At the LDA level, CHf4N4Zr (space group R3m) (+2.4% [1-100] uniaxial strain) shows a theoretical band gap Eg of 0.00 eV.